Simulation summary

We ran r2SCAN on Hf$_{3}$TiAl$_{3}$ (P6mm) and found that its volume per atom is 18.3 A^3/atom.